Calculated properties

When the Nb4AlB(101) surface [P4/mcc] (7.7 Å film) is calculated with HSE12 (remark: doubtful: it includes the strain energy of another functional's geometry), the specific surface energy is 2.8 J/m^2. We ran PET-MAD-S 1.6 (machine-learned potential) on the Cd4ZnS3Se2(010) surface [Cm] (4.1 Å film) and found that its specific surface energy is 0.3 J/m^2. We ran MS-B86bl on the In5S7(110) surface [C2/m] (3.6 Å film) (remark: doubtful: it includes the strain energy of another functional's geometry) and found that its specific surface energy is 0.2 J/m^2. We ran DFT-r2SCAN on the Zr2N(110) surface [I4_1/amd] (7.9 Å film) and found that its specific surface energy is 2.4 J/m^2. When the CsCaI3(10-10) surface [R-3c] (7.5 Å film) is calculated with DFT-PBEsol, the specific surface energy is 0.2 J/m^2. When the Ta5W(010) surface [Cmmm] (13.8 Å film) is calculated with DFT-HSE06 (remark: doubtful: it includes the strain energy of another functional's geometry), the specific surface energy is 2.7 J/m^2. When the HfInSe2(11-20) surface [R3m] (5.4 Å film) is calculated with DFT-HSE06 (remark: doubtful: it includes the strain energy of another functional's geometry), the specific surface energy is 0.5 J/m^2. When the La2MnNiO6(010) surface [P2_1/c] (10.8 Å film) is calculated with DFT-r2SCAN, the specific surface energy is 1.4 J/m^2. When the MgGaAs(100) surface [C2] (14.8 Å film) is calculated with r2SCAN+rVV10, the specific surface energy is 0.7 J/m^2. When the MoRu3Al2(101) surface [P4/mmm] (8.5 Å film) is calculated with HISS (remark: doubtful: it includes the strain energy of another functional's geometry), the specific surface energy is 3.2 J/m^2. When the (101) surface of Pr2BiO2 [I4/mmm] (7.6 Å film) is calculated with DFT-PBEsol, the specific surface energy is 0.9 J/m^2. When the zircon-type HoVO4(100) surface (7.1 Å film) is calculated with DFT-PBEsol (remark: doubtful: the cells may be in different spin or electronic states, so their differences needn't come from the stated change), the specific surface energy is 0.4 J/m^2. We ran HISS on the LaZnSi(110) surface [I4_1md] (4.5 Å film) (remark: doubtful: it includes the strain energy of another functional's geometry) and found that its specific surface energy is 1.2 J/m^2. When the Ba2AgCu(010) surface [P2_1/m] (9.3 Å film) is calculated with DFT-r2SCAN, the specific surface energy is 0.5 J/m^2. We ran AM05 on the (110) surface of ZrTa2Nb3 [P4/mmm] (9.3 Å film) (remark: doubtful: it includes the strain energy of another functional's geometry) and found that its specific surface energy is 2.3 J/m^2. We ran DFT-r2SCAN on the YPtAu2(100) surface [I4/mmm] (4.1 Å film) and found that its specific surface energy is 1.3 J/m^2. When the RhPtCu2(11-20) surface [R3m] (5.3 Å film) is calculated with r2SCAN+SOC (remark: doubtful: it includes the strain energy of another functional's geometry), the specific surface energy is 2.1 J/m^2. We ran DFT (LDA) on the ScPt2Zn2Ga2(0001) surface [R-3m] (20.7 Å film) (remark: doubtful: it includes the strain energy of another functional's geometry) and found that its specific surface energy is 1.5 J/m^2. We ran BLYP on the (001) surface of LaIrO4 [P21/c] (3.7 Å film) (remark: doubtful: it includes the strain energy of another functional's geometry) and found that its specific surface energy is 0.8 J/m^2. When the Ti2N2S(010) surface [Cmc2_1] (5.9 Å film) is calculated with DFT-r2SCAN, the specific surface energy is 1.3 J/m^2. When the Hf3NbCN2(010) surface [Imm2] (4.5 Å film) is calculated with DFT-r2SCAN, the specific surface energy is 1.6 J/m^2. We ran HSE03 on the (110) surface of Pb6S5 [C2/m] (17.6 Å film) (remark: doubtful: it includes the strain energy of another functional's geometry) and found that its specific surface energy is 0.3 J/m^2. When the WIr2Al(110) surface [P4/mmm] (8.0 Å film) is calculated with DFT-PBEsol, the specific surface energy is 3.2 J/m^2. When the KAuO2(100) surface [Cmcm] (6.5 Å film) is calculated with r2SCAN+D4, the specific surface energy is 0.3 J/m^2.